Computed values

formula & symmetry & case & theory & remark & result \\
\hline
Mg2Y & I4_1/amd & Zr replacing Y, substituted fraction x = 1/8 & DFT (r2SCAN) & - & DOS near E_F (about ±0.4 eV) 0.865 states/eV per atom \\
Sc5Co & C2/m & (100) slab, 10.1 Å thin film & MACE-MPA-0 (machine-learned potential) & - & specific surface energy 0.9 J m⁻² \\
ordered Sn0.25Ge0.5Si0.25SeS & P2 & - & revPBE0 & - & average volume per atom 29 Å3/atom \\
Sn3Ge7Si2 & Cm & Al replacing Ge (site 3 of 7), substituted fraction x = 1/21 & PET-OMAD-S (machine-learned potential) & - & substitutional energy 0.2 eV \\
Ga4NP2Sb & P3m1 & neutral Ga vacancy (next to 3 P), 32-atom cell & HSEsol & - & DOS near E_F (about ±0.4 eV) 0.114 states/eV per atom \\
Nb4Mo3Rh & Pmmm & Hf replacing Nb (next to 4 Mo and 4 Rh), substituted fraction x = 1/16 & r2SCAN+SOC & doubtful: it includes the strain energy of another functional's geometry & substitutional energy -0.5 eV \\
Li2BaAs2 & I4/mmm & - & hybrid DFT (HSE06) & - & unit-cell edge length a 4.533 Å; c-axis length 10.65 Å; crystal density 4.569 g cm⁻³; average nearest-neighbor distance 2.762 Å; shortest interatomic distance 2.516 Å \\
In2GaNSb2 & P3m1 & - & DFT (r2SCAN) & - & unit-cell edge length a 4.149 Å; c-axis length 10.47 Å; crystal density 5.926 g cm⁻³; average nearest-neighbor distance 2.422 Å; shortest interatomic distance 2.140 Å \\
PdGaAl & I4mm & (100) slab, 6.7 Å thin film & HISS & - & DOS near E_F (about ±0.2 eV) 0.348 states/eV per atom \\
Zr2I2BrCl & P1 & - & r2SCAN+D3(BJ) & - & average volume per atom 29 Å3/atom \\
LiCaAs & P4/nmm & - & DFT (PBEsol) & doubtful & hole effective mass (harmonic mean over directions) 0.314 m_e \\
IrRh2Pt & P4/mmm & Mn replacing Rh, substituted fraction x = 1/16 & hybrid DFT (HSE06) & - & DOS near E_F (about ±0.4 eV) 0.769 states/eV per atom; highest spin moment of any atom 4.221 μB \\